DFT results

r2SCAN+rVV10 on rescaled PBEsol geometries run on Al (space group Fm-3m, no. 225), step edge parallel to [010] between (100) terraces, one atomic layer in height, derived from (501) without reconstruction, steps separated by terraces of width 10.0 Å (remark: this method missed its lab check; not converged with the slab's thickness or the k-mesh) finished: step formation energy per period = 253 meV, step formation energy per length = 63.6 meV/Å
DFT (PBEsol) run on NTi (space group Fm-3m, no. 225), step edge parallel to [011] between (100) terraces, unreconstructed monolayer-high step on vicinal (5 -1 1) with 7.4 Å wide terraces, second most favorable edge termination in PBEsol at the midpoint of the chemical potential range, 3-fold Ti as its least coordinated atom, N-deficient by 0.5 atoms per step repeat compared with bulk plus terraces (remark: the same calculation in r2SCAN+rVV10 missed its lab check) finished: step formation energy per period (chemical potentials midway between the pure elements' limits) = 1390 meV, step formation energy per length (chemical potentials midway between the pure elements' limits) = 466.8 meV/Å, step formation energy per period (Ti-rich, at pure Ti's chemical potential) = 418 meV, step formation energy per period (N-rich, at pure N's chemical potential) = 2362 meV
DFT (PBEsol) run on Si2W, step edge parallel to [1-11] between (110) terraces, C11b structure, unreconstructed, one layer high, from the vicinal (3 2 -1) surface with terraces 9.8 Å wide, third lowest-energy edge termination in PBEsol at midway chemical potentials, whose least coordinated atom is W with 5 neighbours, with 1 fewer Si atom per period than the crystal and its terraces would have (remark: the same calculation in r2SCAN+rVV10 missed its lab check) finished: step formation energy per period (chemical potentials midway between the pure elements' limits) = 1942 meV, step formation energy per length (chemical potentials midway between the pure elements' limits) = 429.7 meV/Å, step formation energy per period (W-rich, at pure W's chemical potential) = 1607 meV, step formation energy per period (Si-rich, at pure Si's chemical potential) = 2277 meV
RPBE on rescaled PBEsol geometries run on NiSi2, type-B ledge (close-packed, with a triangular microfacet as its riser) on the (111)-oriented surface, fluorite structure, unreconstructed, terrace ending in a whole Si-Ni-Si layer, one layer high, from the vicinal (221) surface with terraces 11.0 Å wide, second lowest-energy edge termination in PBEsol at midway chemical potentials, whose least coordinated atom is Ni with 4 neighbours, with 1 fewer Si atom per period than the crystal and its terraces would have (remark: the same calculation in r2SCAN+rVV10 missed its lab check) finished: step formation energy per period (chemical potentials midway between the pure elements' limits) = 539 meV, step formation energy per length (chemical potentials midway between the pure elements' limits) = 139.1 meV/Å, step formation energy per period (Ni-rich, at pure Ni's chemical potential) = 304 meV, step formation energy per period (Si-rich, at pure Si's chemical potential) = 773 meV